{"formula": "C16H4Cl4N4", "sg": "P-1", "case": "4 GPa", "xc": "DFT (LDA)", "mean electron mass [electron masses]": 1.40}
{"formula": "HfNbO4", "sg": "I-4m2", "xc": "EV93", "density of states within about 0.2 eV of the Fermi level [states/eV per atom]": 0.876}
{"formula": "CNVZr", "sg": "R3m", "xc": "optB88-vdW", "energy of formation [eV per atom]": -1.15}
{"formula": "AsB2KO6", "sg": "R-3", "xc": "DFT-PBEsol", "static permittivity": 6.9}